Simulation summary

| crystal | theory | distance between nearest silicon atoms [Å] | first-neighbor distance r(Na–Si) [Å] | first-neighbor distance r(Ba–Si) [Å] |
|---|---|---|---|---|
| NaBa₃Si₂₃ silicon clathrate | r2SCAN | 2.35 | 3.28 | 3.49 |